With LAK on r2SCAN geometries, we obtain for an O atom (bonded to 1 In and 2 Ga; 3.13 Å from the defect) at an O vacancy holding two H (charge +2; as one H on metal and a hydroxyl; the missing O was bonded to 2 In and 2 Zn; nearest metals In at 2.0 Å, In at 2.2 Å, Zn at 2.2 Å, Zn at 2.3 Å and Ga at 3.4 Å) in low-density a-InGaZnO4 model with ρ = 5.24 g·cm⁻³ (remark: such values missed their lab check; a learned potential made the glass) a ¹⁷O quadrupole coupling constant (C_Q) of 4.62 MHz.